First-principles data

With HSE06 on r²SCAN geometries, we obtain for a Zn atom (bonded to 4 O at 1.91 to 2.08 Å) in amorphous Ga-Zn oxide (Ga:Zn = 1:5) (defect-free, quenched sample 7) (remark: such values missed their lab check; a learned potential made the glass) a ⁶⁷Zn quadrupole coupling constant (C_Q) of -25.8 MHz.